{"compound": "a shorted capacitor of wurtzite AlN (0001) between N-ended VN(111) electrodes", "system": "8 cation planes thick, rock-salt VN strained to fit the film, abrupt single-domain model, at the interface that the polarization points away from", "method": "r2SCAN+rVV10", "remark": "not checked against measurements; the electrode is strained by up to 5.6%; an electrode reconstructed", "Al(film)–V(electrode) contacts per unit interface area [per nm²]": 15.4, "min. contact length (film Al to electrode V) [Å]": 2.63, "⟨d⟩ of Al(film)–V(electrode) contacts [Å]": 3.01}
{"compound": "clean (100) surface of TiN", "system": "reaction [C5H7O2]* + Ru(PhEt)(Et-chd) → [C5H7O2]Ru(PhEt)* + Et-chd (Ru(PhEt)(Et-chd) = (1-ethyl-1,4-cyclohexadiene)(ethylbenzene)ruthenium) at a full inhibitor layer of acetylacetone (enol) (bound by Hacac → C5H7O2* + ½ H2; 3.4 per nm²), less one molecule per cell,, in-plane cell area 1.78 nm², pressure of the gas 10 Pa", "method": "transition-state theory on r2SCAN+rVV10", "remark": "not checked against measurements; a higher saddle may lie on the way; a spectator ligand has slipped on or left its metal; from a constrained structure, not a true saddle; its electronic state is in doubt; with estimated vibrations", "base-10 logarithm of the per-site net rate in s⁻¹ at 150 °C, assuming no competing reactions": -20.8, "base-10 logarithm of the per-site net rate in s⁻¹ at 250 °C, assuming no competing reactions": -17.1, "base-10 logarithm of the per-site net rate in s⁻¹ at 350 °C, assuming no competing reactions": -14.6}